bare Cu(111), reaction Br* + H* → HBr (ligand's removal by adsorbed hydrogen; following HBr → Br* + H*), 0.88 nm² cell by RPBE//r2SCAN+rVV10 (remark: not checked against measurements; no saddle was found) -> activation energy 0.93 eV
monolayer H-WTe2 on a polar monolayer of α-In2Se3-type Ga2S3, 1×1 on 1×1 cells, the polar layer strained to fit, as the polar layer's dipole switches from away from H-WTe2 to toward it by HSE06-D3(BJ) on r2SCAN+rVV10 geometries (remark: not checked against measurements) -> ΔE/A 1.99 meV/Å², electrostatic potential step change, top minus bottom vacuum 3.289 V